{"formula": "amorphous SiO2 sandwiched between TaN(001) electrodes with 4.0 additional O atoms/nm²", "case": "Si atom (bonded to 4 O at 1.60 to 1.63 Å; 5.4 Å into the amorphous SiO2 from the electrode's outer plane) in a stack", "xc": "LAK ΔSCF on r²SCAN geometries", "remark": "atoms' shifts narrowly missed their lab check; one small model of the interface; the shift's zero is unsure by a few tenths of an eV; the frozen core made Si's shifts 12% too large in test molecules", "core-level Si 2p binding-energy shift (relative to the mean line 3 to 5.5 Å from the metal in the amorphous SiO2) [eV]": -0.06}
{"formula": "polar Pca2_1 Hf0.5Zr0.5O2(001) slab between the (110) faces of two tungsten electrodes shorted together", "case": "8 cation layers thick, ordered alloy, bcc W strained to match the film, abrupt single-domain model, polarization referenced to cubic fluorite, top interface with all outermost cations replaced by Al and 1/2 O removed per outermost cation, polarization pointing away from that interface", "xc": "r²SCAN+rVV10", "remark": "the same calculation in HSE06 missed its lab check", "electron barrier (interface that the polarization points away from) [eV]": 2.42, "electron barrier (interface that the polarization points toward) [eV]": 2.00, "hole barrier (interface that the polarization points away from) [eV]": 2.22, "hole barrier (interface that the polarization points toward) [eV]": 2.64}